According to PET-OMat-S (machine-learned potential), tetragonal Al5N4Sb (space group I-4m2, no. 119) (remark: without LO-TO splitting) has a highest optical phonon frequency at Γ of 795 cm^-1.

According to HSE06, WAu5 (space group Cmmm) (remark: without LO-TO splitting) has a highest optical phonon frequency at Γ of 148 cm^-1.

According to vdW-DF2, tetragonal Zn2LaMg2 (space group I4/mmm, no. 139) ((110) in-plane biaxial strain of -3%, no out-of-plane cell relaxation) (remark: doubtful: the differences between the cells may be largely numerical noise or rounding; without LO-TO splitting) has a highest optical phonon frequency at Γ of 301 cm^-1.

At the HSE03 level, KAlF2Cl2 (space group P4/mmm) (remark: without LO-TO splitting) shows a highest optical phonon frequency at Γ of 524 cm^-1.